At the scalar-relativistic r²SCAN level, the beryllium–technetium neutral-atom pair in isolation (pair potential normalized to the Coulomb repulsion of the bare nuclei, lowest electronic state obtained) (remark: not checked against measurements; r2SCAN's free Tc atom has a configuration that isn't the lowest in CCSD(T)) shows a screening function (1.3 Å apart) of 0.00337, a screening function (1.4 Å apart) of 0.00198, a screening function (1.5 Å apart) of 0.000916, a screening function (1.6 Å apart) of 0.000116, a screening function (1.8 Å apart) of -0.000832 and a screening function (2 Å apart) of -0.00115. According to scalar-relativistic r²SCAN, the magnesium–osmium neutral-atom pair in isolation (pair potential normalized to the Coulomb repulsion of the bare nuclei, lowest electronic state obtained) (remark: not checked against measurements; lacks spin-orbit coupling, which matters here) has a screening function (1.5 Å apart) of 0.00142, a screening function (1.6 Å apart) of 0.000983, a screening function (1.8 Å apart) of 0.000427, a screening function (2 Å apart) of 5.6e-05, a screening function (2.2 Å apart) of -0.000148 and a screening function (2.4 Å apart) of -0.000241. According to scalar-relativistic r²SCAN, the technetium–lead neutral-atom pair in isolation (pair potential normalized to the Coulomb repulsion of the bare nuclei, lowest electronic state obtained) (remark: not checked against measurements; r2SCAN's free Tc atom has a configuration that isn't the lowest in CCSD(T); lacks spin-orbit coupling, which matters here) has a screening function (1.8 Å apart) of 0.000325, a screening function (2 Å apart) of 7.76e-05, a screening function (2.2 Å apart) of -5.26e-05 and a screening function (2.4 Å apart) of -0.000113. At the scalar-relativistic r²SCAN level, the phosphorus–bromine neutral-atom pair in isolation (pair potential normalized to the Coulomb repulsion of the bare nuclei, lowest electronic state obtained) (remark: not checked against measurements) shows a screening function (1.8 Å apart) of -0.000261 and a screening function (2 Å apart) of -0.000738. According to scalar-relativistic r²SCAN, the carbon–gallium neutral-atom pair in isolation (pair potential normalized to the Coulomb repulsion of the bare nuclei, lowest electronic state obtained) (remark: not checked against measurements) has a screening function (0.125 Å apart) of 0.418, a screening function (0.15 Å apart) of 0.362, a screening function (0.2 Å apart) of 0.273, a screening function (0.25 Å apart) of 0.212, a screening function (0.3 Å apart) of 0.170 and a screening function (0.35 Å apart) of 0.139. At the scalar-relativistic r²SCAN level, an isolated pair of neutral P atoms (lowest electronic state found, the interaction energy over the bare nuclei's repulsion) (remark: not checked against measurements) shows a screening function (0.4 Å apart) of 0.137, a screening function (0.45 Å apart) of 0.113, a screening function (0.5 Å apart) of 0.0924, a screening function (0.6 Å apart) of 0.0636, a screening function (0.7 Å apart) of 0.0456 and a screening function (0.8 Å apart) of 0.0338. According to scalar-relativistic r²SCAN, the nitrogen–cobalt neutral-atom pair in isolation (pair potential normalized to the Coulomb repulsion of the bare nuclei, lowest electronic state obtained) (remark: not checked against measurements) has a screening function (0.4 Å apart) of 0.112, a screening function (0.45 Å apart) of 0.0905 and a screening function (0.5 Å apart) of 0.0710. According to scalar-relativistic r²SCAN, the beryllium–cobalt neutral-atom pair in isolation (pair potential normalized to the Coulomb repulsion of the bare nuclei, lowest electronic state obtained) (remark: not checked against measurements) has a screening function (0.35 Å apart) of 0.140, a screening function (0.4 Å apart) of 0.113, a screening function (0.45 Å apart) of 0.0932 and a screening function (0.5 Å apart) of 0.0770. According to scalar-relativistic r²SCAN, the oxygen–manganese neutral-atom pair in isolation (pair potential normalized to the Coulomb repulsion of the bare nuclei, lowest electronic state obtained) (remark: not checked against measurements) has a screening function (0.9 Å apart) of 0.0110, a screening function (1 Å apart) of 0.00671, a screening function (1.1 Å apart) of 0.00362, a screening function (1.2 Å apart) of 0.00121, a screening function (1.3 Å apart) of -0.000554 and a screening function (1.4 Å apart) of -0.00170. According to scalar-relativistic r²SCAN, the magnesium–tantalum neutral-atom pair in isolation (pair potential normalized to the Coulomb repulsion of the bare nuclei, lowest electronic state obtained) (remark: not checked against measurements; lacks spin-orbit coupling, which matters here) has a screening function (1.5 Å apart) of 0.00178, a screening function (1.6 Å apart) of 0.00135, a screening function (1.8 Å apart) of 0.000764, a screening function (2 Å apart) of 0.000384, a screening function (2.2 Å apart) of 0.000119 and a screening function (2.4 Å apart) of -3.94e-05. At the scalar-relativistic r²SCAN level, the niobium–lutetium neutral-atom pair in isolation (pair potential normalized to the Coulomb repulsion of the bare nuclei, lowest electronic state obtained) (remark: not checked against measurements) shows a screening function (0.35 Å apart) of 0.0817, a screening function (0.4 Å apart) of 0.0640, a screening function (0.45 Å apart) of 0.0506, a screening function (0.5 Å apart) of 0.0398, a screening function (0.6 Å apart) of 0.0248 and a screening function (0.7 Å apart) of 0.0163. According to scalar-relativistic r²SCAN, the hydrogen–cesium neutral-atom pair in isolation (pair potential normalized to the Coulomb repulsion of the bare nuclei, lowest electronic state obtained) (remark: not checked against measurements) has a screening function (0.05 Å apart) of 0.645, a screening function (0.07 Å apart) of 0.563, a screening function (0.1 Å apart) of 0.467, a screening function (0.125 Å apart) of 0.405, a screening function (0.15 Å apart) of 0.357 and a screening function (0.2 Å apart) of 0.287. At the scalar-relativistic r²SCAN level, the vanadium–copper neutral-atom pair in isolation (pair potential normalized to the Coulomb repulsion of the bare nuclei, lowest electronic state obtained) (remark: not checked against measurements; r2SCAN's free V atom has a configuration that isn't the lowest in CCSD(T)) shows a screening function (1.4 Å apart) of 0.00141, a screening function (1.5 Å apart) of 0.000885, a screening function (1.6 Å apart) of 0.000517, a screening function (1.8 Å apart) of 1.12e-05 and a screening function (2 Å apart) of -0.000271. According to scalar-relativistic r²SCAN, an isolated pair of neutral Na and Ba atoms (lowest electronic state found, the interaction energy over the bare nuclei's repulsion) (remark: not checked against measurements) has a screening function (0.5 Å apart) of 0.0649, a screening function (0.6 Å apart) of 0.0462, a screening function (0.7 Å apart) of 0.0331, a screening function (0.8 Å apart) of 0.0233, a screening function (0.9 Å apart) of 0.0166 and a screening function (1 Å apart) of 0.0122. According to scalar-relativistic r²SCAN, the zinc–bromine neutral-atom pair in isolation (pair potential normalized to the Coulomb repulsion of the bare nuclei, lowest electronic state obtained) (remark: not checked against measurements) has a screening function (0.25 Å apart) of 0.176, a screening function (0.3 Å apart) of 0.139, a screening function (0.35 Å apart) of 0.107, a screening function (0.4 Å apart) of 0.0845, a screening function (0.45 Å apart) of 0.0683 and a screening function (0.5 Å apart) of 0.0553. According to scalar-relativistic r²SCAN, the carbon–rhenium neutral-atom pair in isolation (pair potential normalized to the Coulomb repulsion of the bare nuclei, lowest electronic state obtained) (remark: not checked against measurements; lacks spin-orbit coupling, which matters here) has a screening function (0.8 Å apart) of 0.0153, a screening function (0.9 Å apart) of 0.00974, a screening function (1 Å apart) of 0.00594, a screening function (1.1 Å apart) of 0.00330, a screening function (1.2 Å apart) of 0.00148 and a screening function (1.3 Å apart) of 0.000231. At the scalar-relativistic r²SCAN level, an isolated pair of neutral N and Hg atoms (lowest electronic state found, the interaction energy over the bare nuclei's repulsion) (remark: not checked against measurements) shows a screening function (0.5 Å apart) of 0.0547, a screening function (0.6 Å apart) of 0.0364, a screening function (0.7 Å apart) of 0.0243, a screening function (0.8 Å apart) of 0.0164, a screening function (0.9 Å apart) of 0.0112 and a screening function (1 Å apart) of 0.00769. According to scalar-relativistic r²SCAN, the calcium–rhenium neutral-atom pair in isolation (pair potential normalized to the Coulomb repulsion of the bare nuclei, lowest electronic state obtained) (remark: not checked against measurements) has a screening function (0.7 Å apart) of 0.0205, a screening function (0.8 Å apart) of 0.0138 and a screening function (0.9 Å apart) of 0.00937. According to scalar-relativistic r²SCAN, the gallium–technetium neutral-atom pair in isolation (pair potential normalized to the Coulomb repulsion of the bare nuclei, lowest electronic state obtained) (remark: not checked against measurements) has a screening function (0.3 Å apart) of 0.132, a screening function (0.35 Å apart) of 0.103, a screening function (0.4 Å apart) of 0.0818, a screening function (0.45 Å apart) of 0.0660, a screening function (0.5 Å apart) of 0.0539 and a screening function (0.6 Å apart) of 0.0339. According to scalar-relativistic r²SCAN, an isolated pair of neutral Be and F atoms (lowest electronic state found, the interaction energy over the bare nuclei's repulsion) (remark: not checked against measurements) has a screening function (0.6 Å apart) of 0.0801, a screening function (0.7 Å apart) of 0.0481, a screening function (0.8 Å apart) of 0.0248, a screening function (0.9 Å apart) of 0.00880, a screening function (1 Å apart) of -0.00186 and a screening function (1.1 Å apart) of -0.00878. According to scalar-relativistic r²SCAN, an isolated pair of neutral Sr and Re atoms (lowest electronic state found, the interaction energy over the bare nuclei's repulsion) (remark: not checked against measurements) has a screening function (0.8 Å apart) of 0.0116, a screening function (0.9 Å apart) of 0.00803 and a screening function (1 Å apart) of 0.00555. According to scalar-relativistic r²SCAN, the helium–scandium neutral-atom pair in isolation (pair potential normalized to the Coulomb repulsion of the bare nuclei, lowest electronic state obtained) (remark: not checked against measurements) has a screening function (2 Å apart) of 0.00165, a screening function (2.2 Å apart) of 0.00131, a screening function (2.4 Å apart) of 0.00108, a screening function (2.6 Å apart) of 0.000879, a screening function (2.8 Å apart) of 0.000699 and a screening function (3 Å apart) of 0.000542. At the scalar-relativistic r²SCAN level, the sodium–argon neutral-atom pair in isolation (pair potential normalized to the Coulomb repulsion of the bare nuclei, lowest electronic state obtained) (remark: not checked against measurements) shows a screening function (1.5 Å apart) of 0.00545, a screening function (1.6 Å apart) of 0.00398, a screening function (1.8 Å apart) of 0.00208, a screening function (2 Å apart) of 0.00109, a screening function (2.2 Å apart) of 0.000590 and a screening function (2.4 Å apart) of 0.000338. At the scalar-relativistic r²SCAN level, the potassium–ruthenium neutral-atom pair in isolation (pair potential normalized to the Coulomb repulsion of the bare nuclei, lowest electronic state obtained) (remark: not checked against measurements) shows a screening function (1.2 Å apart) of 0.00464, a screening function (1.3 Å apart) of 0.00325, a screening function (1.4 Å apart) of 0.00223, a screening function (1.5 Å apart) of 0.00146, a screening function (1.6 Å apart) of 0.000933 and a screening function (1.8 Å apart) of 0.000345. At the scalar-relativistic r²SCAN level, the lithium–scandium neutral-atom pair in isolation (pair potential normalized to the Coulomb repulsion of the bare nuclei, lowest electronic state obtained) (remark: not checked against measurements) shows a screening function (2.2 Å apart) of -0.000758 and a screening function (2.4 Å apart) of -0.00139. At the scalar-relativistic r²SCAN level, the iron–hafnium neutral-atom pair in isolation (pair potential normalized to the Coulomb repulsion of the bare nuclei, lowest electronic state obtained) (remark: not checked against measurements) shows a screening function (0.3 Å apart) of 0.114, a screening function (0.35 Å apart) of 0.0883, a screening function (0.4 Å apart) of 0.0681, a screening function (0.45 Å apart) of 0.0531, a screening function (0.5 Å apart) of 0.0420 and a screening function (0.6 Å apart) of 0.0270. At the scalar-relativistic r²SCAN level, the beryllium–lead neutral-atom pair in isolation (pair potential normalized to the Coulomb repulsion of the bare nuclei, lowest electronic state obtained) (remark: not checked against measurements) shows a screening function (0.15 Å apart) of 0.299, a screening function (0.2 Å apart) of 0.222, a screening function (0.25 Å apart) of 0.173, a screening function (0.3 Å apart) of 0.137, a screening function (0.35 Å apart) of 0.110 and a screening function (0.4 Å apart) of 0.0884. According to scalar-relativistic r²SCAN, the niobium–tungsten neutral-atom pair in isolation (pair potential normalized to the Coulomb repulsion of the bare nuclei, lowest electronic state obtained) (remark: not checked against measurements) has a screening function (0.35 Å apart) of 0.0815, a screening function (0.4 Å apart) of 0.0639, a screening function (0.45 Å apart) of 0.0504, a screening function (0.5 Å apart) of 0.0394, a screening function (0.6 Å apart) of 0.0249 and a screening function (0.7 Å apart) of 0.0165. According to scalar-relativistic r²SCAN, the molybdenum–xenon neutral-atom pair in isolation (pair potential normalized to the Coulomb repulsion of the bare nuclei, lowest electronic state obtained) (remark: not checked against measurements) has a screening function (0.8 Å apart) of 0.0159, a screening function (0.9 Å apart) of 0.0115, a screening function (1 Å apart) of 0.00849, a screening function (1.1 Å apart) of 0.00630, a screening function (1.2 Å apart) of 0.00466 and a screening function (1.3 Å apart) of 0.00349. At the scalar-relativistic r²SCAN level, the manganese–thallium neutral-atom pair in isolation (pair potential normalized to the Coulomb repulsion of the bare nuclei, lowest electronic state obtained) (remark: not checked against measurements) shows a screening function (0.7 Å apart) of 0.0187, a screening function (0.8 Å apart) of 0.0125 and a screening function (0.9 Å apart) of 0.00872. According to scalar-relativistic r²SCAN, the fluorine–niobium neutral-atom pair in isolation (pair potential normalized to the Coulomb repulsion of the bare nuclei, lowest electronic state obtained) (remark: not checked against measurements) has a screening function (1.1 Å apart) of 0.00534, a screening function (1.2 Å apart) of 0.00304, a screening function (1.3 Å apart) of 0.00138, a screening function (1.4 Å apart) of 0.000187, a screening function (1.5 Å apart) of -0.000669 and a screening function (1.6 Å apart) of -0.00130. According to scalar-relativistic r²SCAN, the cadmium–lanthanum neutral-atom pair in isolation (pair potential normalized to the Coulomb repulsion of the bare nuclei, lowest electronic state obtained) (remark: not checked against measurements; r2SCAN's free La atom has a configuration that isn't the lowest in CCSD(T)) has a screening function (3 Å apart) of -3.41e-05.